DFT results

crystal	space group	method	result
MoRh6Pt	P4/mmm	DFT (r2SCAN)	colour CIELAB (L*) 89; colour CIELAB (a*) 0.00; colour CIELAB (b*) 1; colour CIELAB (C*) 1
Cs4Y2O4(O2)	C2/m	DFT (r2SCAN)	electron density of states mass 1.9 m_e; effective density of conduction states at 300 K 6.7e+19 per cm³; distance to the next conduction band 0.05 eV; hole mass 2.1 m_e; hole density of states mass 6.0 m_e; effective density of valence states at 300 K 3.7e+20 per cm³
Na4CuPoO6	C2/c	DFT (r2SCAN)	hole mass (at 10° from [101]) 16 m_e
Cs3SbO3	P2_13	r2SCAN+rVV10	mean electron effective mass 2.30 electron masses
SrYRh4	F-43m	DFT (r2SCAN)	field gradient Vzz (Sr) 0.00 ×10²¹ V/m²; field gradient Vzz (Y) 0.00 ×10²¹ V/m²; field gradient Vzz (Rh) -3.86 ×10²¹ V/m²; field gradient's asymmetry (Rh) 0.00
LaAuZn2Ge	I4mm	DFT (r2SCAN)	states at the Fermi level per eV per atom of its element (La 5d) 0.88; states at the Fermi level per eV per atom of its element (La 4f) 0.11; states at the Fermi level per eV per atom of its element (Au 5d) 0.075; states at the Fermi level per eV per atom of its element (Zn 3d) 0.008; states at the Fermi level per eV per atom of its element (Ge 4s) 0.029; states at the Fermi level per eV per atom of its element (Ge 4p) 0.23
Y2Rh3In	P-3m1	DFT (r2SCAN)	mean Bader charge (Y) 1.63 e; mean Bader charge (Rh) -1.19 e; mean Bader charge (In) 0.32 e
RhZn2Al6	P-62m	DFT (r2SCAN)	volume 15.3 Å³ per atom